First-principles data

Within HSE12s, the (11-20) LaNiCuGa surface (R3m) (4.2 Å film) is found to have a vacuum work function of 3.7 eV. the (110) CoPTe surface (P2_1/c) (12.2 Å film) was studied in BLYP, where its vacuum work function equals 4.1 eV. Within MS-B86bl, the (100) Sc2InN3 surface (P4/nmm) (4.8 Å film) (remark: doubtful) is found to have a vacuum work function of 3.6 eV. the (11-20) Pt2CuZn surface (R-3m) (5.5 Å film) was studied in DFT-r2SCAN, where its vacuum work function equals 4.7 eV. Within DFT-PBEsol, the (100) InGa4As2Sb3 surface (I-4m2) (6.4 Å film) (remark: doubtful) is found to have a vacuum work function of 4.6 eV. The (11-20) surface of Ti4AlSiN2 (P-6m2) (5.9 Å film) was studied in DFT-HSE06, where its vacuum work function equals 3.5 eV. the (010) Cu2AsSe2S surface (Cmc2_1) (3.7 Å film) was studied in DFT-r2SCAN, where its vacuum work function equals 5.5 eV. Within DFT-r2SCAN, the (110) surface of HfMnAu4 (P4/mmm) (9.8 Å film) is found to have a vacuum work function of 4.6 eV.